[r²SCAN+rVV10//rev-vdW-DF2] formation of COOH* and H* from HCOOH* on the Ru(10-15) slab with EtCp preadsorbed at a surface density of 1.8 nm⁻², surface cell area 1.69 nm² (remark: the same calculation in rev-vdW-DF2 missed its lab check on clean surfaces' barriers; the clean surface was searched harder than the layer; the saddle is mainly another motion than the bond's breaking; the clean surface's cell may differ in width; the clean surface's value is doubtful): coverage-induced shift of the transition-state energy from its clean-surface value, both relative to the gas phase = -0.04 eV
[RPBE//rev-vdW-DF2] the reaction BH3* → BH2* + H* on Rh(111) precovered with 1.9 acac per nm², 1.57 nm² cell, acac: acetylacetonate (remark: the clean surface's cell may differ in width): coverage-induced shift of the transition-state energy from its clean-surface value, both relative to the gas phase = 0.33 eV
[r²SCAN+rVV10//rev-vdW-DF2] dissociation of adsorbed MoO2Br2 into adsorbed MoO2Br and Br on NH-precovered Mo(321) (12.6 NH per nm²), surface cell area 1.11 nm² (remark: the same calculation in rev-vdW-DF2 missed its lab check on clean surfaces' barriers; the clean surface's value is doubtful): coverage-induced shift of the transition-state energy from its clean-surface value, both relative to the gas phase = 3.04 eV